gaseous Ir(hfac)(CO)2, name: dicarbonyl(hexafluoroacetylacetonato)iridium / G0W0@ωB97X-D3(BJ)//ωB97X-D3(BJ) (remark: not checked against measurements) / E_B of occupied level 25 (numbered from the HOMO, degenerate levels grouped): 19.5 eV / E_B of occupied level 26 (numbered from the HOMO, degenerate levels grouped): 20.3 eV / E_B of occupied level 27 (numbered from the HOMO, degenerate levels grouped): 20.7 eV / E_B of occupied level 28 (numbered from the HOMO, degenerate levels grouped): 21.4 eV / E_B of occupied level 29 (numbered from the HOMO, degenerate levels grouped): 22.5 eV / E_B of occupied level 30 (numbered from the HOMO, degenerate levels grouped): 24.1 eV
gaseous Cu(OMe)2, name: dimethoxocopper / G0W0@ωB97X-D3(BJ)//ωB97X-D3(BJ) (remark: not checked against measurements) / E_B of occupied level 25 (numbered from the HOMO, degenerate levels grouped): 30.5 eV
gaseous WOCl4(thf), name: tetrachlorooxo(tetrahydrofuran)tungsten / G0W0@ωB97X-D3(BJ)//ωB97X-D3(BJ) (remark: not checked against measurements) / E_B of occupied level 25 (numbered from the HOMO, degenerate levels grouped): 25.2 eV / E_B of occupied level 26 (numbered from the HOMO, degenerate levels grouped): 25.8 eV / E_B of occupied level 27 (numbered from the HOMO, degenerate levels grouped): 29.1 eV / E_B of occupied level 28 (numbered from the HOMO, degenerate levels grouped): 32.9 eV
gaseous Ir(hfac)(CO), name: carbonyl(hexafluoroacetylacetonato)iridium / G0W0@ωB97X-D3(BJ)//ωB97X-D3(BJ) (remark: not checked against measurements) / E_B of occupied level 25 (numbered from the HOMO, degenerate levels grouped): 21.5 eV / E_B of occupied level 26 (numbered from the HOMO, degenerate levels grouped): 22.5 eV / E_B of occupied level 27 (numbered from the HOMO, degenerate levels grouped): 24.2 eV / E_B of occupied level 28 (numbered from the HOMO, degenerate levels grouped): 25.1 eV / E_B of occupied level 29 (numbered from the HOMO, degenerate levels grouped): 26.1 eV / E_B of occupied level 30 (numbered from the HOMO, degenerate levels grouped): 33.5 eV